First-principles data

[HSE] rock-salt MgO, complex of nitrogen incorporated on the oxygen sublattice and titanium incorporated on the magnesium sublattice (NO–TiMg), charge 0, spin 1/2, about C4v symmetry, nucleus: O with 5 Mg at 2.09 to 2.14 Å and 1 Ti at 2.13 Å, 2.13 Å from the atom with the most spin, mean of 4 alike: isotropic part of the ¹⁷O hyperfine tensor = 1.07 MHz, A_dip(¹⁷O) (A∥ = A_iso + 2A_dip) = -3.68 MHz, ¹⁷O CQ = -0.62 MHz, quadrupole asymmetry parameter = 0.41, Voronoi atomic spin population ρ = 0.028 electrons, integrated p spin density inside the atomic PAW sphere = 0.009 electrons
[PBEsol on HSE06 geometries] m-HfO2, mercury incorporated on the hafnium sublattice (HgHf), charge -3, spin 1/2, about C1 symmetry, nucleus: O with 2 Hf at 1.93 to 2.01 Å and 1 Hg at 2.28 Å, 2.28 Å from the atom with the most spin (remark: this charge is never the stable one): isotropic part of the ¹⁷O hyperfine tensor = -72.4 MHz, A_dip(¹⁷O) (A∥ = A_iso + 2A_dip) = -6.84 MHz, ¹⁷O CQ = -0.53 MHz, Voronoi atomic spin population ρ = 0.059 electrons
[DD-PBE0 on HSE06 geometries] α-quartz SiO2 (P3221), C on O's site next to interstitial Na, charge 0, spin 1/2, about C1 symmetry, nucleus: O with 2 Si at 1.61 to 1.62 Å, 2.8 Å from the atom with the most spin: isotropic part of the ¹⁷O hyperfine tensor = -10.4 MHz, A_dip(¹⁷O) (A∥ = A_iso + 2A_dip) = -3.38 MHz, ¹⁷O CQ = -5.33 MHz, Voronoi atomic spin population ρ = 0.020 electrons
[HSE] monoclinic ZrO2 (P21/c), N on O's site next to Nb on Zr's site, charge -1, spin 1/2, on the O site with 4 Zr at a mean 2.21 Å, about C1 symmetry, nucleus: O with 3 Zr at 2.16 to 2.26 Å and 1 Nb at 2.20 Å, 2.2 Å from the atom with the most spin: isotropic part of the ¹⁷O hyperfine tensor = -0.24 MHz, A_dip(¹⁷O) (A∥ = A_iso + 2A_dip) = -3.73 MHz, ¹⁷O CQ = -1.06 MHz, quadrupole asymmetry parameter = 0.31, Voronoi atomic spin population ρ = 0.036 electrons, integrated p spin density inside the atomic PAW sphere = 0.009 electrons